DFT results

At the HSE level, a Cl_O-Al_Zr pair in monoclinic zirconia (in its lowest form at each charge) (remark: the supercell may bias an open shell's anisotropy; unreliable, as a carrier is only weakly bound; not checked against measurements) shows a (0/-1) charge transition level above the VBM at -1.5% hydrostatic volume change of 5.142 eV, a (0/-1) charge transition level above the VBM at +1.5% hydrostatic volume change of 5.090 eV, a thermodynamic transition level ε(0/-1) relative to the valence band maximum under -2% biaxial strain in the (001) plane of 5.273 eV, a thermodynamic transition level ε(0/-1) relative to the valence band maximum under +2% biaxial strain in the (001) plane of 5.013 eV, a thermodynamic transition level ε(0/-1) relative to the valence band maximum, uniaxial stress along [100] giving -1% strain of 5.151 eV and a thermodynamic transition level ε(0/-1) relative to the valence band maximum, uniaxial stress along [100] giving +1% strain of 5.066 eV.

According to HSE, the point defect Zn_Al in cubic aluminum arsenide (in its lowest form at each charge) (remark: not checked against measurements) has a (0/-1) charge transition level above the VBM at -1.5% hydrostatic volume change of 0.127 eV, a (0/-1) charge transition level above the VBM at +1.5% hydrostatic volume change of 0.126 eV, an ε(0/-1) − E_VBM at -2% (001) biaxial strain, lowest-energy orientation of 0.121 eV, an ε(0/-1) − E_VBM at +2% (001) biaxial strain, lowest-energy orientation of 0.067 eV, a defect level E(0/-1) − Ev in the most stable orientation, uniaxially stressed along [110] to -1% strain of 0.110 eV and a defect level E(0/-1) − Ev in the most stable orientation, uniaxially stressed along [110] to +1% strain of 0.116 eV.

According to HSE, a Hᵢ-Nb_Hf pair in monoclinic hafnium oxide (in its lowest form at each charge) (remark: the supercell may bias an open shell's anisotropy; not checked against measurements) has a (0/-1) charge transition level above the VBM at -1.5% hydrostatic volume change of 4.323 eV, a (0/-1) charge transition level above the VBM at +1.5% hydrostatic volume change of 4.205 eV, a thermodynamic transition level ε(0/-1) relative to the valence band maximum under -2% biaxial strain in the (001) plane of 4.441 eV, a thermodynamic transition level ε(0/-1) relative to the valence band maximum under +2% biaxial strain in the (001) plane of 4.107 eV, a thermodynamic transition level ε(0/-1) relative to the valence band maximum, uniaxial stress along [100] giving -1% strain of 4.322 eV and a thermodynamic transition level ε(0/-1) relative to the valence band maximum, uniaxial stress along [100] giving +1% strain of 4.187 eV.

According to HSE, an Y_Ca-Na_Ca pair in calcium fluoride (CaF₂) (Fm-3m) (in its lowest form at each charge) (remark: the supercell may bias an open shell's anisotropy; not checked against measurements) has a (+1/0) charge transition level above the VBM at -1.5% hydrostatic volume change of 0.833 eV, a (+1/0) charge transition level above the VBM at +1.5% hydrostatic volume change of 0.857 eV, an ε(+1/0) − E_VBM at -2% (001) biaxial strain, lowest-energy orientation of 0.816 eV, an ε(+1/0) − E_VBM at +2% (001) biaxial strain, lowest-energy orientation of 0.848 eV, a defect level E(+1/0) − Ev in the most stable orientation, uniaxially stressed along [110] to -1% strain of 0.841 eV and a defect level E(+1/0) − Ev in the most stable orientation, uniaxially stressed along [110] to +1% strain of 0.845 eV.